Computed values

Task: estimate the r2SCAN+rVV10 on rescaled r2SCAN geometries result for O trapped at a vacancy of Pt in PtAl2 (space group Fm-3m) (remark: not checked against measurements; the lowest interstitial has a host atom off its site, which may take a high barrier to reach; in the undisturbed crystal it would dissolve less, bind to vacancies more strongly and perhaps move faster).
Answer: log10 of the vacancies per host atom needed to trap half of the O (100 °C) -23.9, log10 of the vacancies per host atom needed to trap half of the O (400 °C) -13.3 and log10 of the vacancies per host atom needed to trap half of the O (800 °C) -8.4

Task: estimate the r2SCAN+rVV10 on rescaled r2SCAN geometries result for the V_Ta–O complex in N5Ta4 (space group I4/m) (remark: not checked against measurements).
Answer: log10 of the vacancies per host atom needed to trap half of the O (100 °C) -9.7, log10 of the vacancies per host atom needed to trap half of the O (400 °C) -5.6 and log10 of the vacancies per host atom needed to trap half of the O (800 °C) -3.7